Computed values

orthorhombic MgAu3Zn4 (Immm, No. 71)
functional: r²SCAN
ħω_p: 8.25 eV
r.m.s. Fermi speed: 13.4 ×10⁵ m/s
ρ0 × λ: 9.94 ×10⁻¹⁶ Ω m²
ωp,min: 8.02 eV
largest intraband plasma frequency: 8.57 eV
best-axis ρλ: 9.48 ×10⁻¹⁶ Ω m²

orthorhombic Lu3RuO7 (Amm2, No. 38), 99Ru Mössbauer spectrum
functional: r²SCAN
isomer shift at Ru nuclei with respect to a metallic Ru absorber: 0.11 mm/s
signed quadrupole coupling constant (QCC) of Ru: 0.46 mm/s
electric field gradient Vzz at Ru: 6.00 ×10²¹ V/m²
quadrupole asymmetry parameter for ruthenium: 0.27

CaNi2As2 (I4/mmm)
functional: r²SCAN
reflectance at 450 nm: 37 %
reflectance at 550 nm: 51 %
reflectance at 633 nm: 49 %
reflectance at 650 nm: 48 %

triclinic AgPtF6 (P-1, No. 2)
functional: r²SCAN
modulus of rigidity (G): 12.9 GPa
Young modulus: 34.5 GPa
Poisson's ratio: 0.34
crystal density: 6.36 g cm⁻³
bulk modulus B: 33.4 GPa
universal elastic anisotropy (AU): 3.5

cubic GdYAgIn (F-43m, No. 216)
functional: r²SCAN
Re(ε) at 633 nm: 1.5
ε2 at 633 nm: 15

monoclinic Ba2Mn2S5 (C2/m, No. 12)
functional: r²SCAN
atomic volume: 24 Å³/atom

orthorhombic Y11Zn4Al9 (Cmmm, No. 65)
functional: r²SCAN
atomic volume: 23 Å³/atom

monoclinic Ba2VSe5 (Cm, No. 8)
functional: r2SCAN+rVV10
interband imaginary permittivity ε″ at 3 eV: 5.1
interband imaginary permittivity ε″ at 5 eV: 4.9